Computed values

Na2TlPO4 (space group I-42m) by SevenNet-l3i5 (machine-learned potential) -> average volume per atom 15 Å³/atom